YAu2Si (Pnma, No. 62); DFT-r2SCAN; resistivity times mean free path along worst axis: 34.6 ×10⁻¹⁶ Ω m²
NiPt2Cu4 (P1); DFT-r2SCAN; states at the Fermi level per eV per atom of its element (Ni 3d): 1.44; states at the Fermi level per eV per atom of its element (Pt 5d): 0.64; states at the Fermi level per eV per atom of its element (Cu 3d): 0.17
CsK2PtO2 (Pnnm, No. 58); DFT-HSE06; calculated least direct gap: 1.69 eV
Ba3La7Cr7Ti3O30 (P1, No. 1); r2SCAN+U; elastic constant (C11): 341 GPa; elastic constant (C12): 118 GPa; elastic constant (C13): 118 GPa; elastic constant (C22): 326 GPa; elastic constant (C23): 101 GPa; elastic constant (C33): 331 GPa